r2SCAN meta-GGA gives NiZr4O3(PO4)(P2O7)3 (P1) an average volume per atom of 15 A^3/atom.